Calculated properties

## TaTiNb5Pd (Immm), -1.2% uniaxial strain along [100]
DFT-PBEsol results
theoretical energy gap: 0.00 eV

## Hf₂WZr₂C₅ (R-3m)
DFT-PBEsol results
V/N: 11.9 Å^3/atom

## Bi₄Te₄SeS (P2/m), uniaxial [010] strain of -2.25%
PBEsol0 results
theoretical lowest direct band-gap energy E_dir: 1.437 eV

## WFe2Ni (P4/mmm)
MACE-MPA-0 (machine-learned potential) results
ΔEf: -0.01 eV per atom

## PrKS₂ (R-3m), ε_biax = -0.8% in the (0001) plane
DFT-r2SCAN results
theoretical energy gap: 0.00 eV

## Ge₂Sn₂S₅Se₃ (P3m1), external pressure of 2 GPa
r2SCAN+D3(BJ) results
theoretical energy gap: 0.31 eV

## CdSrF₄ (Cmcm)
DFT-r2SCAN results
ΔEf: -3.23 eV per atom

## Ba₄P₂S (Fd-3m)
DFT-r2SCAN results
remark: doubtful
directionally averaged hole effective mass (harmonic mean): 1.953 m_0